Simulation summary

* chalcopyrite CuGaTe₂ [#122], Se incorporated on the Cu sublattice (SeCu), 1/16 substitution: DFT-PBEsol (remark: doubtful) total spin magnetic moment of the cell 0.266 μ_B, largest atomic spin magnetic moment 0.095 μ_B